Simulation summary

Within r2SCAN+rVV10 with HSE06 band edges, Liᵢ in vanadium(V) oxide in C2/m, #12 (remark: further charges may be stable) is found to have an emission FWHM at 300 K for hole capture in charge state 0 of 0.42 eV.
Ba vacancy migration in hexagonal perovskite Ba₅Nb₄O₁₅ (ion charge: 2, path: the easiest) was studied in r2SCAN on a learned potential's paths, where its diffusion barrier equals 1.13 eV.
In_Cd in ordered CdSnAs₀.₅P₁.₅ in C2, #5 was studied in r2SCAN+rVV10 with HSE06 band edges, where its (0/+) CTL above the VBM equals 0.96 eV and its (0/+) CTL below the CBM equals 0.01 eV.
A (101)-oriented surface of La₂IrO₅ in I4/m, #87 (outermost layer O, subsurface O and La) was studied in r2SCAN meta-GGA, where its specific surface energy equals 0.7 J m⁻².